Gd2PtAs2 in P63/mmc
functional: DFT-r2SCAN
largest atomic magnetic moment: 7.04 Bohr magnetons
spontaneous magnetization: 0.73 T
abs(P(E_F)): 31 %
energy by which FM order is favored over the best competing order: -1 meV per magnetic atom

Co2Mn2O3S in C2
functional: DFT-r2SCAN
largest atomic magnetic moment: 3.79 Bohr magnetons
spontaneous magnetization: 0.43 T
energy by which FM order is favored over the best competing order: -257 meV per magnetic atom

VSBr3 in Cmm2
functional: r²SCAN+U+rVV10
remark: the magnetic order is undecided
largest atomic magnetic moment: 1.68 Bohr magnetons
spontaneous magnetization: 0.13 T
abs(P(E_F)): 22 %
energy by which FM order is favored over the best competing order: 1 meV per magnetic atom

MnPd2F6 in P312
functional: r²SCAN+U
largest atomic magnetic moment: 4.21 Bohr magnetons
spontaneous magnetization: 0.00 T
energy by which FM order is favored over the best competing order: -76 meV per magnetic atom

Mn2OSe in P-4m2
functional: DFT-r2SCAN
largest atomic magnetic moment: 3.77 Bohr magnetons
spontaneous magnetization: 0.00 T
energy by which FM order is favored over the best competing order: -315.3 meV per magnetic atom

CaMn2O5 in Cmcm
functional: r²SCAN+U
largest atomic magnetic moment: 2.61 Bohr magnetons
spontaneous magnetization: 0.83 T
energy by which FM order is favored over the best competing order: 1 meV per magnetic atom

RuOF3 in Cc
functional: DFT-r2SCAN
largest atomic magnetic moment: 1.11 Bohr magnetons
spontaneous magnetization: 0.00 T
energy by which FM order is favored over the best competing order: -47 meV per magnetic atom

CsCrVF6 in Imma
functional: r²SCAN+U
largest atomic magnetic moment: 2.50 Bohr magnetons
spontaneous magnetization: 0.49 T
abs(P(E_F)): 100 %
energy by which FM order is favored over the best competing order: 5 meV per magnetic atom